{"compound": "trigonal Zr3IrRh2Zn3 intermetallic", "space_group": "P31m, trigonal", "system": "neutral Rh vacancy defect (Vac_Rh), 27 atoms per supercell", "method": "DFT (r2SCAN)", "avg. 1NN radial relaxation around the defect (+ outward, − inward) [Å]": -0.008, "largest displacement of a host atom [Å]": 0.090}
{"compound": "tetragonal Fe4NiPt3 intermetallic", "space_group": "I4/mmm, tetragonal", "method": "DFT-PBEsol", "atomic volume [Å³ per atom]": 13}
{"compound": "hexagonal Mg3Y3Cu2Ga intermetallic", "space_group": "P-62m, hexagonal", "system": "(10-10)-oriented surface, 6.4 Å slab", "method": "DFT (r2SCAN)", "surface formation energy [J/m²]": 1.3}
{"compound": "tetragonal magnesium cadmium zinc oxide (MgCdZn2O4)", "space_group": "I-4, tetragonal", "system": "neutral Zn on the Cd site (Zn_Cd), relative to the pure elements, supercell of 32 atoms", "method": "hybrid DFT (HSE06)", "formation energy [eV]": -1.0}